Calculated properties

Task: estimate the PBE0-D3(BJ)/SMD//B3LYP-D4 result for the aqueous cleavage of the B-O bond of B(OH)F-OSi(OH)3 (a cluster model of borosilicate glass) by F⁻ with NH4⁺ (with 3 extra water molecules treated explicitly, 1 mol L⁻¹ preassembled etchant, via an associative pathway) (remark: this method missed its lab check; no saddle was found, so a constrained structure stands in for it).
Answer: Gibbs energy of the third transition state relative to the separated reactants (B-O breaks, 25 °C) 48.7 kJ/mol

Task: estimate the ωB97M-V/SMD//B3LYP-D4 result for the aqueous cleavage of the Si-N bond of SiF3-N(CH3)2 (a cluster model of SiCN) by H3PO4 (3 further explicit waters, etchant at 1 mol/L, associative path) (remark: this method missed its lab check; in ωB97M-V/SMD it lies below a neighboring minimum, so is no barrier from that side).
Answer: Gibbs energy of the third transition state relative to the separated reactants (H transfer, 25 °C) -64.5 kJ/mol

Task: estimate the ωB97M-V/C-PCM//B3LYP-D4 result for the aqueous cleavage of the Si-Si bond of SiH(OH)2-SiH3 (a cluster model of silicon) by F⁻ with NH4⁺ (3 further explicit waters, etchant at 1 mol/L, its parts already together, associative path) (remark: this method missed its lab check; in ωB97M-V/SMD it lies below a neighboring minimum, so is no barrier from that side).
Answer: Gibbs energy of the third transition state relative to the separated reactants (H transfer, 25 °C) 20.9 kJ/mol

Q: What does r2SCAN-D4/SMD//B3LYP-D4 give for the Si-N bond-breaking reaction in wet etching of silicon nitride (modeled as a Si(NHSiH₃)F₂-NHSiH₃ cluster) by aqueous OH⁻ with N(CH₃)₄⁺ (with 3 extra water molecules treated explicitly, 1 mol L⁻¹ preassembled etchant, via an associative pathway) (remark: this method missed its lab check; in ωB97M-V/SMD it lies below a neighboring minimum, so is no barrier from that side)?
A: The Gibbs energy of the third transition state relative to the separated reactants (Si-N breaks and H transfer, 25 °C) is -15.4 kJ/mol.

Q: What does PBE0-D3(BJ)/SMD//B3LYP-D4 give for the aqueous cleavage of the Si-O bond of Si(OH)2F-OSiH3 (a cluster model of SiO2) by HF2⁻ (2 further explicit waters, etchant at 1 mol/L, associative path) (remark: this method missed its lab check; no saddle was found, so a constrained structure stands in for it)?
A: The Gibbs energy of the third transition state relative to the separated reactants (Si-O breaks, 25 °C) is 33.7 kJ/mol.

Task: estimate the PBE0-D3(BJ)/SMD//B3LYP-D4 result for cleavage of the SiHF-Si back bond (the Si-Si bond) by aqueous F⁻ and NH₄⁺ on an edge of a ten-atom Si cluster capped with H, representing a Si(100) face (with 3 extra water molecules treated explicitly, 1 mol L⁻¹ preassembled etchant, via an associative pathway) (remark: this method missed its lab check; in ωB97M-V/SMD it lies below a neighboring minimum, so is no barrier from that side).
Answer: Gibbs energy of the third transition state relative to the separated reactants (Si-O forms, 25 °C) 65.3 kJ/mol

Task: estimate the ωB97M-V/C-PCM//B3LYP-D4 result for the aqueous cleavage of the Si-Ge bond of SiF3-Ge(GeH3)3 (a cluster model of SiGe) by water (3 further explicit waters, in pure water, associative path) (remark: this method missed its lab check; in ωB97M-V/SMD it lies below a neighboring minimum, so is no barrier from that side).
Answer: Gibbs energy of the third transition state relative to the separated reactants (H transfer, 25 °C) 50.6 kJ/mol

Task: estimate the r2SCAN-D4/SMD//B3LYP-D4 result for the aqueous reaction of water with the SiO₂ model cluster Si(OSiH₃)F₂-OSiH₃ that breaks the Si–O bond (associative route in pure H₂O, 2 explicit waters in addition to the reactants) (remark: this method missed its lab check; in ωB97M-V/SMD it lies below a neighboring minimum, so is no barrier from that side).
Answer: Gibbs energy of the third transition state relative to the separated reactants (H transfer, 25 °C) 32.7 kJ/mol and Gibbs energy of the fourth transition state relative to the separated reactants (Si-O breaks, 25 °C) 41.2 kJ/mol